Computed values

Q: What does r2SCAN+SOC give for a neutral V vacancy (site 1 of 5) in V14MoIr (P4/mmm) (32-atom cell, from the pure elements) (remark: doubtful: it includes the strain energy of another functional's geometry)?
A: The formation energy is 3.24 eV.

Q: What does r²SCAN give for In substituting for Pt in Pt2Al3 (P-3m1) (with 8.33% indium)?
A: The lattice constant a is 4.258 Å, the lattice constant c is 5.196 Å, the mean distance from the doped site to its 11 nearest neighbours is 2.853 Å and the change in volume per atom is 2.389 %.

Task: estimate the r²SCAN result for Co substituting for Pd in RuPdP (F-43m) (site fraction 1/8).
Answer: density of states within about 0.4 eV of the Fermi level 0.488 states/eV per atom

Q: What does PBEsol give for a neutral Mn-on-Na antisite (site 3 of 3) in Na2MnSiSe4 (P-4) (relative to the pure elements, supercell of 32 atoms)?
A: The formation energy is 2.79 eV.

Task: estimate the PBEsol+DMFT result for a (001) slab of Hf4TiC2N3 (Immm) (7.9-Å-thick slab).
Answer: largest lasting moment of a d shell in the paramagnet 0.126 μB, largest instantaneous moment of a d shell 1.438 μB and mass enhancement of the quasiparticles 1.064

Q: What does PBEsol give for Gd2S3-type scandium oxide?
A: The formation energy is -3.51 eV/atom.
Measurements on Sc2O3 (Ia-3) find a formation enthalpy of -1910.6 kJ/mol.

Q: What does TM give for Cl substituting for S (next to 2 Ac, 1 La and 3 Rb) in Rb2AcLaS4 (P2/m) (site fraction 1/16) (remark: doubtful: it includes the strain energy of another functional's geometry)?
A: The substitution energy is 0.37 eV.

Task: estimate the r2SCAN+SOC result for a neutral Au vacancy (next to 5 In and 1 Sb) in Au4In3Sb (I4/mmm) (32-atom cell) (remark: doubtful).
Answer: density of states within about 0.4 eV of the Fermi level 0.340 states/eV per atom

Q: What does PBEsol give for Au substituting for Cd (site 1 of 3) in MgCd3S4 (P3m1) (site fraction 1/12) (remark: doubtful: the moment doesn't fit the electron count, so bands are partly filled on this k-mesh)?
A: The net spin moment of the cell is 0.556 μB and the largest spin moment on one atom is 0.149 μB.

Task: estimate the HSE06+D3(BJ) result for a two-dimensional crystal of NpSeO5 (P21/m) (2L) (remark: doubtful: the result may owe much to the strain of another method's geometry).
Answer: electron affinity 4.63 eV

Task: estimate the PBEsol result for B substituting for Te in Nb3Te (Pm-3n) (site fraction 1/8).
Answer: substitution energy 1.63 eV

Task: estimate the LDA result for Tl2MnCl6 (Fm-3m).
Answer: largest spin moment on one atom 2.626 μB, magnetocrystalline anisotropy (positive for an easy axis) 0.000 meV/atom, magnetocrystalline anisotropy per volume (positive for an easy axis) 0.000 MJ/m³ and orbital moment of the most magnetic element 0.007 μB

Task: estimate the HISS result for a (110) slab of RhGaO4 (I41md) (11.2-Å-thick slab) (remark: doubtful: it includes the strain energy of another functional's geometry).
Answer: surface energy 1.45 J/m2

Task: estimate the AM05 result for MnFeCu2Te4 (P-42m) (remark: not the ground state).
Answer: density of states within about 0.4 eV of the Fermi level 0.733 states/eV per atom, spin polarisation near the Fermi level -4.11 % and largest spin moment on one atom 3.133 μB

Task: estimate the PET-OMAD-S (machine-learned potential) result for a neutral La monovacancy (next to 3 Ir and 3 Te) in La8Ir3Te4Se (R-3m) (relative to the pure elements, supercell of 32 atoms).
Answer: formation energy 3.90 eV

Q: What does MACE-MPA-0 (machine-learned potential) give for HfNbCSn (P-3m1)?
A: The elastic constant C44 is 95.85 GPa, the Poisson's ratio (Hill average) is 0.272, the longitudinal speed of sound in a polycrystal is 5.440 km/s, the transverse speed of sound in a polycrystal is 3.047 km/s and the elastic Debye temperature is 394.5 K.

Task: estimate the HSE06+D3 result for Mg2SeI2 (P-3m1).
Answer: lattice constant a 4.003 Å, lattice constant c 10.28 Å, density 4.440 g/cm³, mean distance to the nearest neighbour 2.815 Å and mean spacing of the layers 10.28 Å

Task: estimate the CAM-B3LYP result for Ag2GeS2Se (Cmc21).
Answer: theoretical band gap 4.30 eV

Q: What does HSE06 give for LaY3Zr4O14 (R-3m)?
A: The theoretical band gap is 4.70 eV.

Q: What does rev-vdW-DF2 give for a two-dimensional crystal of In2Ga2S3Se (Cm) (1 ML)?
A: The cleavage energy is 0.26 J/m2.

Task: estimate the WC result for a (11-20) slab of NaAg2TlSe2 (P-3m1) (11.1-Å-thick slab) (remark: doubtful: it includes the strain energy of another functional's geometry).
Answer: surface energy 0.40 J/m2

Q: What does PET-OMat-S (machine-learned potential) give for a (0001) slab of palladium (R-3m) (20.4-Å-thick slab)?
A: The surface energy is 1.20 J/m2.
Experiment gives Pd (fcc, Fm-3m) a mean surface energy of 2.1 J/m².

Task: estimate the PET-OMat-S (machine-learned potential) result for Ca8CuNi3 (Pm).
Answer: formation energy -0.13 eV/atom

Task: estimate the PBEsol+DMFT result for Mn3NiSn8 (P422) (remark: not the ground state).
Answer: largest lasting moment of a d shell in the paramagnet 3.405 μB and largest instantaneous moment of a d shell 3.571 μB

Q: What does TM give for a thin film exposing the (110) face of CaScAu4 (approx. thickness 10 Å, Ag instead of the outermost Au)?
A: The density of states within about 0.2 eV of the Fermi level is 0.614 states/eV per atom.

Task: estimate the DD-RSH-CAM result for P substituting for Se (site 2 of 4) in Cd3SSe2 (P3m1) (with 8.33% phosphorus) (remark: doubtful).
Answer: theoretical widest gap near the Fermi level 1.171 eV, net spin moment of the cell 0.000 μB and largest spin moment on one atom 0.000 μB

Task: estimate the PBEsol result for Ta substituting for Ti in Ti2SiAs3 (P-4m2) (site fraction 1/8).
Answer: density of states within about 0.4 eV of the Fermi level 0.328 states/eV per atom

Task: estimate the HSE06 result for the (100) surface of WRuNi2 (I-4m2) (5.5 Å film).
Answer: work function 4.55 eV

Task: estimate the r²SCAN result for a (110) slab of Sc3Ir2Cu (P4/mmm) (4.4-Å-thick slab).
Answer: surface energy 1.53 J/m2

Q: What does HSE06 give for a (11-20) slab of Zr2TaSiC4 (P3m1) (8.5-Å-thick slab)?
A: The density of states within about 0.2 eV of the Fermi level is 0.219 states/eV per atom.

Task: estimate the PBEsol result for the (001) surface of ScAu2Si (Cmcm) (13.9 Å film).
Answer: surface energy 1.64 J/m2

Q: What does r2SCAN+D3(BJ)-ATM give for Zr substituting for La in Na2LaBiTe4 (P2/m) (site fraction 1/4)?
A: The net spin moment of the cell is 1 μB and the largest spin moment on one atom is 0.656 μB.